Simulation summary

Sn2ZrSe4Te2 [P-3m1] / r2SCAN (remark: doubtful: it includes the strain energy of another functional's geometry) / ΔHf: -0.68 eV atom⁻¹
Cd₂Pb₂S₃Te [Amm2] / AM05 / ΔHf: -0.42 eV atom⁻¹
ZnAg₂Zr₂F₁₄ [C2/m] / r2SCAN / ΔHf: -2.96 eV atom⁻¹
PbSiN2 [I-42d] / LAK / ΔHf: -0.43 eV atom⁻¹
HfLiNaTeO₆ [R3] / SevenNet-l3i5 (machine-learned potential) / ΔHf: -2.09 eV atom⁻¹
Sn₃AuPd₅ [P6₃/mcm] / HSE06 / ΔHf: -0.64 eV atom⁻¹
NbSc₂Sb [Ama2] / PBEsol / ΔHf: -0.38 eV atom⁻¹
Au₂ScCaGe₂ [P3̄m1] / r2SCAN-L (remark: doubtful: it includes the strain energy of another functional's geometry) / ΔHf: -0.64 eV atom⁻¹
Y2ZnSb4 [P-4m2] / r2SCAN / ΔHf: -0.79 eV atom⁻¹
BaTlO6I [P312] / HSE06 / ΔHf: -1.14 eV atom⁻¹
MoTiSe₄ [Cmm2] / LDA (remark: doubtful: it includes the strain energy of another functional's geometry) / ΔHf: -0.80 eV atom⁻¹
CuCd [P4/mmm] / HSE06 (remark: doubtful: it includes the strain energy of another functional's geometry) / ΔHf: 0.01 eV atom⁻¹